Simulation summary

r²SCAN+rVV10 predicts that S substituting for P (next to 4 Al) in GaAl5P6 in C222 (1 in 12) has a computed widest DOS gap near the Fermi level EF of 1.837 eV and a computed E_gap (HOMO-LUMO) of 0.000 eV.
r²SCAN predicts that WMoHO₅ in Cm (close pair) has a computed widest DOS gap near the Fermi level EF of 1.230 eV and a computed E_gap (HOMO-LUMO) of 0.000 eV.
PW91 gives Ge3Si in R-3m a computed widest DOS gap near the Fermi level EF of 0.266 eV and a computed E_gap (HOMO-LUMO) of 0.266 eV.
PBE0 predicts that TiZrSr₂O₆ in I4/m has a computed widest DOS gap near the Fermi level EF of 4.960 eV and a computed E_gap (HOMO-LUMO) of 4.960 eV.
r²SCAN predicts that an Al-on-Ti substitution (Al(Ti)) (site 2 of 2) in Ti₂ZrHfO₈ in Imm2 (25% Al) (remark: doubtful: the moment doesn't fit the electron count, so bands are partly filled on this k-mesh) has a computed widest DOS gap near the Fermi level EF of 2.507 eV and a computed E_gap (HOMO-LUMO) of 0.000 eV.
HSE06 gives Ga₂In₂S₃Se in P3m1 a computed widest DOS gap near the Fermi level EF of 1.707 eV and a computed E_gap (HOMO-LUMO) of 1.707 eV.
PBEsol predicts that a neutral vacant Ba site (Va(Ba)) (site 1 of 2) in Hf₂ZrBa₃O₉ in P4/mmm (30-atom cell) has a computed widest DOS gap near the Fermi level EF of 3.253 eV and a computed E_gap (HOMO-LUMO) of 0.000 eV.
HSE06@PBE predicts that a neutral vacant Se site (Va(Se)) (site 2 of 3) in Ga₄TeSe₃ in P3m1 (32-atom cell) (remark: doubtful) has a computed widest DOS gap near the Fermi level EF of 0.554 eV.